Crystal, Space group, System, Method, Remark, Result
Cs3K2AuAs2, -, "(11-20) film, about 9 Å thick (on the ordered crystal's own axes), with Ag for the outermost Au", DFT (PBEsol), -, E_vac − E_CBM 2.2 eV
YFeF6, Fm-3m, -, r2SCAN meta-GGA, -, E_form -3.5 eV/atom
Mg2Zn3S3Te2, R3m, "(11-20) surface, 8.2 Å film", r2SCAN meta-GGA, -, IP 5.8 eV
Mg2ZrFeRh4, P4/mmm, "Sn substituting for Mg (site 1 of 2), 1 in 8", PBEsol+DMFT, -, largest persistent d-electron local moment in the paramagnet 2.989 Bohr magnetons; largest unscreened (instantaneous) d-shell local moment 3.107 Bohr magnetons
Ga7AlAs7Sb, R3m, -, BEEF-vdW, -, calculated energy of the lowest unoccupied state relative to the highest occupied state 0.000 eV
Co2ZnAl3(1 0 1) surface, P4/mmm, t_film = 10.9 Å, HSEsol, -, magnetic moment per atom 0.3 μB/atom
MoZn3(1 1 1) surface, Pm-3m, t_film = 8.8 Å, rev-vdW-DF2, -, calculated bandgap energy 0.0 eV
BaGaBO3F2, P6_3/m, -, DFT (PBEsol), -, calculated max. energy gap near EF 5.207 eV; calculated energy of the lowest unoccupied state relative to the highest occupied state 5.207 eV
SrRu2SiP, I4mm, "(100) surface, 8.2 Å film", BEEF-vdW, -, vacuum work function 4.1 eV
Sr5Ca2, C2/m, "O_i^{0}, 28-atom supercell, Ca-rich conditions", MACE-MPA-0 (machine-learned potential), -, defect formation enthalpy ΔHf -5.4 eV
NiAu4Ag, P4/mmm, -, PET-OMat-S (machine-learned potential), -, average volume per atom 17 Å3/atom
RbAlO2, I-42d, "(110) surface, 4.0 Å film", r2SCAN meta-GGA, -, surface energy per unit area 1.2 J/m2
TaNb14Sb, P4/mmm, "V_Nb^{0} (site 1 of 5), 32-atom supercell, referenced to the pure elements", DFT (PBEsol), -, defect formation enthalpy ΔHf 3.0 eV
ScGaO3, P6_3cm, -, DFT (PBEsol), -, E_form -2.8 eV/atom
ScAlV2O8, I-4m2, -, DFT (PBEsol), -, hole effective mass (harmonic mean over directions) 2.417 mₑ
Ag2GeO3 (silver metagermanate), Cmc2_1, "(1 0 0)-oriented surface, t_film = 14.5 Å", DFT (PBEsol), -, E_vac − E_CBM 5.3 eV
Sc2ZnAl3, Pmm2, -, r2SCAN meta-GGA, doubtful, mean density of states in a window of roughly ±0.4 eV centred on EF 0.486 states/eV per atom
Mg6Cd9Bi2Se13, Cm, distant pair, r2SCAN meta-GGA, doubtful: the reference from which the result counts may be unsound, energy change ΔE on forming the pair from isolated defects 0.446 eV
Mn3Sn(10-10) surface, P6_3/mmc, t_film = 9.3 Å, DFT (PBEsol), doubtful, magnetic moment per atom 0.8 μB/atom
Sc2HfB6(10-10) surface, P6/mmm, t_film = 14.1 Å, r2SCAN meta-GGA, -, vacuum work function 3.7 eV
tetragonal germanium monophosphide(1 1 0) surface, I4mm, t_film = 10.0 Å, r2SCAN meta-GGA, -, mean NN distance 2.387 angstrom; z_max − z_min of the slab's atomic positions 7.437 angstrom; closest atom–atom distance 2.377 angstrom
Y3Ni6Al2, Im-3m, -, r²SCAN+SOC, -, mean density of states in a window of roughly ±0.4 eV centred on EF 0.610 states/eV per atom
SnGe, P-4m2, "P_Ge (next to 2 Ge and 2 Sn), substitution level 1/16", r2SCAN meta-GGA, -, "cell length a 4.343 angstrom; lattice parameter c 12.23 angstrom; ⟨dNN⟩ (dopant site, 4-fold coordination) 2.565 angstrom; ΔV_atom/V_atom -0.057 %"
Ta2W4Mo, R-3m, "Re_W (next to 3 Mo, 4 Ta and 7 W), substitution level 1/16", r2SCAN meta-GGA, -, "cell length a 4.506 angstrom; lattice parameter c 19.49 angstrom; ⟨dNN⟩ (dopant site, 14-fold coordination) 2.944 angstrom; ΔV_atom/V_atom -0.232 %"
CaZn2Al2, -, "(100) thin film, ca. 8 Å thick", DFT (PBEsol), doubtful, mean density of states in a window of roughly ±0.2 eV centred on EF 0.455 states/eV per atom
CaOBr, C2/m, "nanosheet, 3-layer-thick film", DFT-LDA, -, E_vac − E_CBM 5.2 eV
Ca3WN3, P6_3/m, "P_N, substitution level 1/12", DFT (PBEsol), -, mean density of states in a window of roughly ±0.4 eV centred on EF 0.457 states/eV per atom
Ba2Co3O5, Immm, -, OFR2, -, mean density of states in a window of roughly ±0.4 eV centred on EF 0.604 states/eV per atom; spin polarization ratio near the Fermi energy -51.66 %; maximum site-projected spin moment 2.155 Bohr magnetons
Pt3Pd3Zn, P6_3/m, "Pt_Zn^{0}, supercell of 28 atoms", r2SCAN meta-GGA, -, mean density of states in a window of roughly ±0.4 eV centred on EF 1.292 states/eV per atom
IrPdSi2, Pmc21, "(010) surface, 18.2 Å film", r2SCAN meta-GGA, -, mean density of states in a window of roughly ±0.2 eV centred on EF 0.205 states/eV per atom
Mg2Ga5, I4/mmm, "neutral Mg vacancy, 28-atom cell, Mg-rich", r²SCAN+SOC, doubtful: it includes the strain energy of another functional's geometry, defect formation enthalpy ΔHf 1.0 eV
Pt2Cu, -, "(001) thin film, about 11 Å thick, with palladium in place of the outermost platinum", r2SCAN meta-GGA, -, vacuum work function 5.1 eV